Calculations on Sb2SSeTe (R3m) with r2SCAN+rVV10 yield an E_form of -0.25 eV per atom.